[DFT-r2SCAN] 4H-SiC (P63mc), N on C's site next to a vacancy of C, on the hexagonal site of C and the quasi-cubic site of C, net spin 1 μB at charge +2 and 0 μB at charge +1 (remark: a lower electronic state was found; the pair isn't bound at some charges; such values missed their lab check): Franck–Condon shift dFC in charge state +2, from the geometry of charge state +1 = 0.69 eV, Huang–Rhys factor S for relaxation in charge state +2 from the geometry of charge state +1 = 20, accepting-mode phonon energy ħΩ for charge state +2, along the +2/+1 configuration coordinate = 31 meV, Franck–Condon shift dFC in charge state +1, from the geometry of charge state +2 = 0.68 eV, Huang–Rhys factor S for relaxation in charge state +1 from the geometry of charge state +2 = 17, accepting-mode phonon energy ħΩ for charge state +1, along the +2/+1 configuration coordinate = 37 meV
[DFT-r2SCAN] beta-Si₃N₄ (#176), substitutional Al impurity at the Si site next to a missing N atom, at the N site with 3 Si neighbors (average distance 1.73 Å), spin moment 0 μB in the 0 charge state and 1 μB in the -1 charge state (remark: such values missed their lab check): Franck–Condon shift dFC in charge state 0, from the geometry of charge state -1 = 0.99 eV, Huang–Rhys factor S for relaxation in charge state 0 from the geometry of charge state -1 = 27, accepting-mode phonon energy ħΩ for charge state 0, along the 0/-1 configuration coordinate = 31 meV, Franck–Condon shift dFC in charge state -1, from the geometry of charge state 0 = 1.10 eV, Huang–Rhys factor S for relaxation in charge state -1 from the geometry of charge state 0 = 25, accepting-mode phonon energy ħΩ for charge state -1, along the 0/-1 configuration coordinate = 38 meV
[DFT-r2SCAN] HfZrO₄ (#7), substitutional N impurity at the O site, O site, 2 Hf + 1 Zr neighbours at a mean 2.11 Å, net moment 1 μB at charge +2 and 0 μB at charge +1, metastable form at charge +1 (remark: such values missed their lab check): Franck–Condon shift dFC in charge state +2, from the geometry of charge state +1 = 1.16 eV, Huang–Rhys factor S for relaxation in charge state +2 from the geometry of charge state +1 = 29, accepting-mode phonon energy ħΩ for charge state +2, along the +2/+1 configuration coordinate = 34 meV, Franck–Condon shift dFC in charge state +1, from the geometry of charge state +2 = 1.16 eV, Huang–Rhys factor S for relaxation in charge state +1 from the geometry of charge state +2 = 33, accepting-mode phonon energy ħΩ for charge state +1, along the +2/+1 configuration coordinate = 30 meV
[DD-r²SCAN] β-Ga2O3 (C2/m), Al on Ga's site next to a vacancy of O, on the O site with 3 Ga neighbours at a mean 1.91 Å and the Ga site with 6 O neighbours at a mean 2.00 Å, net spin 0 μB at charge +2 and 1 μB at charge +1, in a metastable form at charge +2 (remark: one charge is never the lowest (negative U); the pair isn't bound at some charges; from an extrapolated curve; such values missed their lab check): Franck–Condon shift dFC in charge state +1, from the geometry of charge state +2 = 2.34 eV
[DD-r²SCAN] anatase TiO₂ (#141), missing Ti atom, μ_tot(q = 0) = 2 μB, μ_tot(q = -1) = 1 μB, q = 0 in a metastable atomic configuration (remark: one charge is never the lowest (negative U); such values missed their lab check): Franck–Condon shift dFC in charge state -1, from the geometry of charge state 0 = 2.07 eV
[DFT-r2SCAN] diamond cubic Si, substitutional Sb atom next to C at an interstitial site, spin state with total moment 1 μB for defect charge 0 and 0 μB for defect charge -1 (remark: one charge would lose its carrier to a band; such values missed their lab check): Franck–Condon shift dFC in charge state 0, from the geometry of charge state -1 = 0.15 eV, Huang–Rhys factor S for relaxation in charge state 0 from the geometry of charge state -1 = 12, accepting-mode phonon energy ħΩ for charge state 0, along the 0/-1 configuration coordinate = 13 meV, Franck–Condon shift dFC in charge state -1, from the geometry of charge state 0 = 0.12 eV, Huang–Rhys factor S for relaxation in charge state -1 from the geometry of charge state 0 = 8.6, accepting-mode phonon energy ħΩ for charge state -1, along the 0/-1 configuration coordinate = 14 meV
[HISS] monoclinic HfO2 (P21/c), Sr on Hf's site next to a vacancy of O, on the O site with 3 Hf neighbours at a mean 2.08 Å, net spin 0 μB at charge 0 and 1 μB at charge -1 (remark: such values missed their lab check): Franck–Condon shift dFC in charge state 0, from the geometry of charge state -1 = 1.41 eV, Huang–Rhys factor S for relaxation in charge state 0 from the geometry of charge state -1 = 45, accepting-mode phonon energy ħΩ for charge state 0, along the 0/-1 configuration coordinate = 27 meV, Franck–Condon shift dFC in charge state -1, from the geometry of charge state 0 = 1.46 eV, Huang–Rhys factor S for relaxation in charge state -1 from the geometry of charge state 0 = 43, accepting-mode phonon energy ħΩ for charge state -1, along the 0/-1 configuration coordinate = 29 meV
[DFT-r2SCAN] alpha-GaN, substitutional F impurity at the N site next to a substitutional S impurity at the N site, μ_tot(q = +3) = 0 μB, μ_tot(q = +2) = 1 μB, q = +3 in a metastable atomic configuration (remark: one charge is never the lowest (negative U); the pair isn't bound at some charges; from an extrapolated curve; such values missed their lab check): Franck–Condon shift dFC in charge state +2, from the geometry of charge state +3 = 1.28 eV